Q: What does r²SCAN+rVV10//rev-vdW-DF2 give for atomic H adsorbed on Mo(110) precovered with 1.7 PhMe per nm² (in-plane cell area 1.75 nm²) (remark: the same calculation in rev-vdW-DF2 missed its lab check on clean surfaces; the search may have missed a lower arrangement of the layer)?
A: The H₂(g)-referenced formation energy is -0.82 eV.

Q: What does HSE06 on r²SCAN+rVV10 geometries give for an isolated slab with 3 metal-atom layers built from bulk ferroelectric Pca21 HfO₂ in the (001) orientation (polar axis along c, 1×2 supercell, 1 O²⁻ transferred from the negative to the positive surface per 52 Å²) (remark: not checked against measurements; the bare film is only metastable; it may have no barrier to the lower form; only metastable)?
A: The energy change relative to the bare film per pair of surface charges added (negative = favorable) is -2.149 eV and the ionisation potential shift relative to the clean slab (measured from the bulk valence band maximum, averaged over the two faces) is 0.62 eV.

Task: estimate the RPBE on r²SCAN geometries result for one impact of a neutral 25 eV He atom on bare W(100) (incident along the normal, on a line that passes 1.18 Å from W at the top and 1.79 Å from W at the top, slab at 0 K, at the moment of the greatest force on the projectile) (remark: not checked against measurements; one trajectory, not a mean).
Answer: P.E. w.r.t. the resting slab and a non-interacting projectile 20.63 eV

Q: What does r2SCAN give for an O atom (bonded to 3 Ga; 3.73 Å from the defect) at interstitial H (charge -1; as a hydroxyl; nearest metals Ga at 2.5 Å, Ga at 2.5 Å, Ga at 2.6 Å, Ga at 3.0 Å and Ga at 3.1 Å) in amorphous gallium-zinc oxide (2:1 Ga:Zn) (remark: not checked against measurements; a learned potential made the glass; metals trap two of the electrons; includes a lasting rearrangement of the glass; without the cell's charged background, about 0.2 eV higher per unit of positive charge; with the core hole its sign may differ)?
A: The O 1s binding energy shift in the initial-state approximation, relative to the O mean in the pristine film is -0.10 eV and the initial-state O 1s core-level shift (CLS) from the same atom's binding energy in the pristine structure is -0.47 eV.

Q: What does HSE06-D3(BJ)//r²SCAN+rVV10 with a ωB97M-V cluster correction give for the etch step (*O)2SiF2 + HCl(g) → (*O)SiClF2 + *OH (HCl breaking the Si-O back bond; once the site has reacted with 1 HF) on α-cristobalite SiO₂(101) with 4.9 × 10¹⁴ NH₂ cm⁻² (simulation cell of 1.63 nm²) (remark: not checked against measurements; a proton is already shared or passed in the adsorbed state; the surface is metastable, as it has a lower form)?
A: The adsorption energy of the pre-reaction complex (negative if exothermic) is -0.55 eV.

Task: estimate the B3LYP-D4/C-PCM result for the second transition state in the aqueous cleavage of the Si-O bond of Si(OH)2-O in the ring Si(OH)2O(SiH2O)2 (a cluster model of strained SiO2) by H2PO4⁻ (3 further explicit waters, etchant at 1 mol/L, associative path; at this point: Si-O breaks and H transfer).
Answer: interatomic distance r(Si-O) for the bond to the departing group 2.185 Å and absolute value of the imaginary frequency 197 cm-1

Q: What does r2SCAN give for orthorhombic Pca2₁ ZrO₂ (film orientation (101), biaxial strain +2%, switching mode uniform, path via tetragonal) (remark: the same calculation in r2SCAN+rVV10 missed its lab check; real films switch at far lower fields)?
A: The intrinsic coercive field from the maximum slope of the switching path, forward is 7.4 MV/cm and the ideal coercive field from the steepest point of the switching energy profile, backward is 6.2 MV/cm.

Task: estimate the optB88-vdW//rev-vdW-DF2 result for the reaction ZrCl₄(gas) + 4 SiH₄(gas) ⟶ ZrSi₂(solid) + 2 SiCl₂(gas) + 8 H₂(gas) (remark: this method missed its lab check, putting depositions too far uphill).
Answer: ZPE-uncorrected reaction energy (electronic energies only) 3.15 eV, ΔG_rxn (200 °C, each gas at 1 bar) 0.13 eV, ΔG_rxn (300 °C, each gas at 1 bar) -0.43 eV and ΔG_rxn (400 °C, each gas at 1 bar) -1.01 eV

Q: What does r2SCAN give for the F-O pair (F off-centre on a vacant Ru site and interstitial O) in cubic AlRu (space group Pm3̄m, cubic) (CsCl type structure, 108-site supercell, 4.54 Å apart, sharing no host neighbours, F beside 2 Al, O beside 2 Al and 4 Ru)?
A: The relaxation volume change ΔV_rel on pairing is -1.0 Å³, the maximum host-atom displacement is 0.40 Å, the net Bader charge of fluorine is -0.94 e, the shortest fluorine-aluminum distance is 1.92 Å, the off-centre shift of fluorine relative to its lattice site is 0.98 Å and the net Bader charge of oxygen is -1.41 e.

Q: What does rev-vdW-DF2 give for the reaction Ru(PhEt)(chd)* → Ru(cyclo[CH2CHCHCHCHCH])(PhEt)* + H* on Ru(0001) precovered with 7.5 CO per nm² (1.59 nm² cell, PhEt: ethylbenzene, chd: 1,3-cyclohexadiene) (remark: this method missed its lab check on clean surfaces' barriers; any barrier to entering the layer is left out)?
A: The transition-state energy relative to the gas-phase reactant is -1.31 eV.

Q: What does r²SCAN+rVV10 give for Nd-doped polar orthorhombic HfO₂ (Pca2₁) with Nd on 6.25% of cation sites and charge-compensating vacancies on 1.56% of O sites ((001) thin film, in-plane biaxial strain -2%, one Hf₃₀Nd₂O₆₃ quasirandom supercell, homogeneous ferroelectric switching along the polar/spacer layer-exchange path)?
A: The average anion displacement relative to the cations is 0.570 Å and the Z* of an anion averaged over its travel is -2.02 e.

Task: estimate the TASK on r²SCAN+rVV10 geometries result for a shorted capacitor of polar (Pca21) Hf0.5Zr0.5O2 (001) between O-ended RuO2(100) electrodes (8 cation planes thick, ordered alloy, rutile RuO2 strained to fit the film, abrupt single-domain model, polarization counted from cubic fluorite, with 1/2 O added and 1/2 H added for each outermost cation at its top interface, polarized toward the top interface) (remark: not checked against measurements; sensitive to spin; sensitive to spin in the reference capacitor; the reference film became distorted at an interface).
Answer: change in electron barrier height at the top interface relative to the stoichiometric interface 1.91 eV

Q: What does r2SCAN give for Hf on La's site next to interstitial H in hexagonal La2O3 (space group P-3m1) (charge 0, at a 4-fold site of O, Cs symmetry, local vibrational mode: the 2nd highest of 5)?
A: The harmonic wavenumber is 924 cm-1, the harmonic mode frequency ω (70-site supercell, Brillouin zone sampled at one point) is 943 cm-1 and the ω_harm (defect H → D) is 683 cm-1.

Q: What does PBE0-D3(BJ)/SMD//B3LYP-D4 with no outer waters give for the aqueous equilibrium [Cr(C3H2O4)(H2O)4]⁺ + C3H2O4²⁻ ⇌ [Cr(C3H2O4)2(H2O)2]⁻ + 2 H2O (ligand, in any protonation state: malonate) (remark: the same calculation in ωB97M-V/SMD missed its lab check; the method's mean absolute error on like measurements is 10.0 log units)?
A: The lg K for complex formation at 25 °C is 20.6.

Q: What does r²SCAN molecular dynamics give for the recoil ejection of GeO from the surface of initially bare Ge(100), with buckled dimers (p(2×2)), then modified (added O: 0.8 per nm²) (kick along the outward normal to the group GeO as a whole with ligands that it shared with its neighbours, which has 2 Ge-Ge and 1 O-Ge bonds to the surface and whose Ge lies 0.07 Å below the highest atom, 1.28 nm² cell at 0 K, one trajectory after a recoil of 5.461 eV)?
A: The potential energy gained by the system at time 201.34 fs is 3.69 eV.

Task: estimate the ωB97M-V/SMD//B3LYP-D4 with no outer waters result for aqueous [Ba(C6H5O7)(H2O)5]⁻ (distorted dodecahedral, singlet, ligand bound by 1 alcohol OH and 2 carboxyl O, protonated at coordinated alcohol O; ligand, in any protonation state: citrate).
Answer: HOMO eigenvalue -9.386 eV, lowest unoccupied molecular orbital (LUMO) energy (state may be diffuse) 0.347 eV, ΔE_solv (continuum model) -577.7 kJ/mol and magnitude of the dipole moment with the center of mass as origin 39.42 D